Simulation summary

Mo2ReS3Se2Te (Cm, #8)
functional: r²SCAN+D3(BJ)
mean distance from Mo to its 6 nearest neighbours: 2.508 Å
mean distance from Re to its 6 nearest neighbours: 2.462 Å

WMoTi2S2Te6 (Cm, #8)
functional: r²SCAN+rVV10
mean distance from Mo to its 6 nearest neighbours: 2.722 Å
mean distance from W to its 6 nearest neighbours: 2.722 Å